Calculated properties

Q: What does r2SCAN shifted to the HSE06 gap give for NaV(NH3)O3 [P63]?
A: The direct absorption edge (α = 1 μm⁻¹) is 5.52 eV, the theoretical offset of the absorption onset above the band gap is 0.12 eV, the direct absorption edge (α = 10 μm⁻¹) is 5.55 eV, the direct contribution to the absorption coefficient at 589 nm is 0.00 per μm and the theoretical maximum power conversion efficiency of a 0.5 μm thick solar cell from direct absorption is 0.0 %.

Q: What does DFT-r2SCAN give for La4Ni2Zn3 [P2/m]?
A: The D(E_F) is 0.72 per eV per atom.

Task: estimate the DFT-r2SCAN result for ordered Cs0.25Na0.75HgF3 [Im-3].
Answer: number of electrons in occupied 5p states per Cs atom 6.0, occupied Cs 5p band centre relative to the VBM -5.84 eV, number of electrons in occupied 5d states per Hg atom 9.9, occupied Hg 5d band centre relative to the VBM -4.15 eV, number of electrons in occupied 2p states per F atom 5.7 and occupied F 2p band centre relative to the VBM -2.58 eV

Q: What does r2SCAN shifted to the HSE06 gap + SOC give for Ba2(OH)2IBr [P3m1]?
A: The refractive index extrapolated to infinite wavelength is 1.77, the ε_∞ is 3.12, the n(589 nm) is 1.80, the zero-frequency electronic birefringence Δn(0) is 0.032, the Δn at 589 nm is 0.033 and the Abbe's number is 32.

Q: What does DFT-r2SCAN give for Li8ThO6 [R-3]?
A: The closest Li–O contact distance is 1.89 Å and the closest Th–O contact distance is 2.32 Å.

Q: What does DFT-r2SCAN give for YMgGa3 [Cmcm]?
A: The worst-axis ρ_0λ is 28.9 ×10⁻¹⁶ Ω m².

Q: What does DFT-r2SCAN give for Sc4RuCu2In [R-3m]?
A: The magnitude of the Cu quadrupole coupling constant is 3.49 MHz, the position of the highest-frequency peak in the copper NQR spectrum is 1.75 MHz, the V_zz at the In nucleus is -3.65 ×10²¹ V/m², the asymmetry parameter of the electric field gradient at In is 0.00, the magnitude of the In quadrupole coupling constant is 68.2 MHz and the position of the highest-frequency peak in the indium NQR spectrum is 11.4 MHz.

Q: What does DFT-r2SCAN give for Hf2TaC2 [C2/c]?
A: The ħω_p (intraband, unscreened) is 3.89 eV, the minimum Drude plasma frequency over polarization directions is 3.20 eV, the first (lowest) plasmon energy is 21.41 eV, the solar absorptance α_s (opaque) is 50 %, the visible transmittance T_vis at a film thickness of 10 nm is 33 % and the spectral extent of optical hyperbolicity is 0.00 eV.

Q: What does r2SCAN+U give for CrO(PO4) [Cc]?
A: The second-order elastic constant C11 is 216 GPa, the second-order elastic constant C12 is 61.0 GPa, the second-order elastic constant C13 is 59.8 GPa, the second-order elastic constant C22 is 99.3 GPa, the second-order elastic constant C23 is 14.1 GPa and the second-order elastic constant C33 is 86.4 GPa.

Q: What does DFT-HSE06 give for Ba3PtO4 [I4/mmm]?
A: The theoretical minimum direct energy gap is 3.07 eV, the theoretical band gap including spin-orbit coupling is 2.89 eV and the theoretical spin-orbit-corrected direct band-gap energy is 2.89 eV.

Q: What does DFT-r2SCAN give for VCrMn3 [Cmcm]?
A: The highest spin moment in any atom-centred sphere is 3.57 Bohr magnetons.

Q: What does r2SCAN+U give for AgNi(SO4)2 [P-1]?
A: The effective hole mass m_h along the reciprocal axis a* is 11 m_e, the hole eff. mass (4° from [011]) is 15 m_e and the hole eff. mass (2° from [01−1]) is 31 m_e.

Q: What does DFT-r2SCAN give for double perovskite strontium gallium tantalate [Fm-3m]?
A: The closest Ga–O contact distance is 1.97 Å, the closest Ta–O contact distance is 1.97 Å and the closest Sr–O contact distance is 2.79 Å.

Q: What does GW (G0W0 from r2SCAN) give for BaCdSbF [P4/nmm]?
A: The renormalisation factor Z at the valence-band maximum is 0.78, the quasi-particle pole strength at the conduction band bottom is 0.80, the theoretical band gap including spin-orbit coupling is 0.87 eV and the theoretical spin-orbit-corrected direct band-gap energy is 0.87 eV.

Task: estimate the DFT-r2SCAN result for ordered Hf2BiSb0.5As0.5 [P-3m1].
Answer: lightness (L*) 73, CIE 1976 a* coordinate 4, b* value -4 and C* (CIELAB color) 5

Task: estimate the DFT-r2SCAN result for Mg2RhAl4Ge2 [I4/mmm].
Answer: reflectance at 450 nm 63 %, reflectance at 550 nm 54 %, reflectance at 633 nm 51 % and reflectance at 650 nm 51 %